Calculated properties

Task: estimate the r2SCAN+rVV10 result for the Ru (0001)/Sr (0001) interface, fit 2.
Answer: ideal work of separation (W_sep) 2.40 J/m2, minimum distance across the interface d_min 2.82 Å and Φ(film) − Φ(substrate) 2.16 eV